DFT results

## low-cristobalite SiO2(101) carrying 4.9 single silanol (≡Si–OH) sites per nm², etch step (*O)3SiF + HF(g) → (*O)2SiF2 + *OH (HF breaking the Si-O back bond; biaxially strained by -2%), 1.57 nm² cell
r2SCAN+rVV10 results
length of the new Si-F bond in the product: 1.59 Å
length of the new O-H bond in the product: 0.97 Å